Computed values

r2SCAN+U predicts that Ca4MnFe3O10 [P21/c] has a computed minimum direct energy gap of 1.31 eV.
DFT-r2SCAN gives Pt3Cu4Ag [Pmmm] a magnetic moment of 0.00 Bohr magnetons per atom.
DFT-HSE06 gives RaSiO3 [Pm-3m] a computed minimum direct energy gap of 1.83 eV.
DFT-r2SCAN gives a Sr3MgSi8(13-41) slab [R32] a surface formation energy of 0.77 J/m².
r2SCAN+rVV10 predicts that MgZr5N6 [C2/m] has a smallest eigenvalue of the plasma frequency tensor of 4.75 eV, an intermediate principal plasma energy normalized to the largest of 0.88, a flat-surface solar absorptance of 30 %, a light transmittance τv of a layer of thickness 10 nm under daylight illumination of 70 %, a plasmonic figure of merit −ε′/ε″ at 633 nm of 2.66 and a R(633 nm) of 82 %.
r2SCAN+rVV10, harmonic gives Cd4ZnTe5 [R3m] (element: Te) a r2SCAN rms vibrational amplitude of Te per Cartesian direction at 298 K of 0.133 Å.
r2SCAN+U gives V4O9 [Pnma] a modulus of elasticity in shear of 47 GPa and a Young's modulus (Y) of 123 GPa.
DFT-r2SCAN predicts that Li3Cu2Zn4 [P-3m1] has an enthalpy of formation of -0.17 eV/atom.